Simulation summary

adsorbed GeH<sub>4</sub> on unpassivated Si(100) with a p(2×2) buckled-dimer reconstruction (coverage 0.85 per nm², reacted: split into GeH3 (on Si) and H (on Si), 1 Ge-H bond opened) was studied in r2SCAN+rVV10 (remark: this method missed its lab check; other products may be lower), where its reactive adsorption energy from the gas (negative if exothermic) equals -2.11 eV.
HF adsorbed on the clean m-ZrO<sub>2</sub>(001) surface (coverage 0.93 per nm², reacted: split into F (on Zr) and H (on O), 1 F-H bond opened) was studied in r2SCAN+rVV10 (remark: not checked against measurements; the surface is metastable, as it has a lower form), where its reactive adsorption energy from the gas (negative if exothermic) equals -3.00 eV.
HCl adsorbed on GaN(0001), with H on three in four of the top Ga atoms (coverage 0.95 per nm², reacted: split into Cl (on Ga) and H2 (with H from the surface, unbound), 1 Cl-H bond opened) was studied in HSE06-D3//r2SCAN+rVV10 (remark: not checked against measurements; the slab has an unscreened polarization field; other products may be lower), where its reactive adsorption energy from the gas (negative if exothermic) equals -1.46 eV.
Within HSE06-D3//r2SCAN+rVV10, ZrCp(NMe2)3 adsorbed on bare AlN(10-10) (coverage 0.59 per nm², reacted: split into ZrC9H17N2 (on Al and N) and C2H6N (on Al), 1 Zr-N bond opened) (remark: not checked against measurements; other products may be lower) is found to have a reactive adsorption energy from the gas (negative if exothermic) of -5.84 eV.